First-principles data

According to PBE0-D3(BJ)/SMD//B3LYP-D4, aqueous-phase Si–N bond cleavage by H2O in the silicon nitride model cluster Si(NHSiH3)2(NH2)-NHSiH3 (pure water, 3 explicit water molecules added, via the associative pathway) (remark: this method missed its lab check; in ωB97M-V/SMD it lies below a neighboring minimum, so is no barrier from that side) has a Gibbs energy of the third transition state relative to the separated reactants (Si-N breaks, 25 °C) of 25.6 kJ/mol.
At the ωB97M-V/SMD//B3LYP-D4 level, the H2PO4⁻-assisted Si–O hydrolysis step in the aqueous etching of SiO2 (modeled by the Si(OH)F2-OSiH3 cluster) (1 M etchant, 3 more waters treated explicitly, associative channel) (remark: this method missed its lab check; in ωB97M-V/SMD it lies below a neighboring minimum, so is no barrier from that side) shows a Gibbs energy of the third transition state relative to the separated reactants (H transfer, 25 °C) of 30.3 kJ/mol.
At the PBE0-D3(BJ)/SMD//B3LYP-D4 level, acid hydrolysis of the Si–C bond in the low-k organosilicate cluster model Si(CH3)2(OH)-CH3 by aqueous H3O⁺ (dissociative reaction path, 1 M etchant, 3 added explicit waters) (remark: this method missed its lab check; no saddle was found, so a constrained structure stands in for it; probably too high, as the hydronium must stay beside the bond) shows a Gibbs energy of the third transition state relative to the separated reactants (Si-O forms and H transfer, 25 °C) of 123.9 kJ/mol.
At the ωB97M-V/C-PCM//B3LYP-D4 level, the aqueous cleavage of the Si-O bond of Si(OH)3-OSi(OH)3 (a cluster model of SiO2) by water (helped by acetic acid) (1 M etchant, 3 more waters treated explicitly, associative channel) (remark: this method missed its lab check; in ωB97M-V/SMD it lies below a neighboring minimum, so is no barrier from that side) shows a Gibbs energy of the third transition state relative to the separated reactants (Si-O breaks, 25 °C) of 66.1 kJ/mol.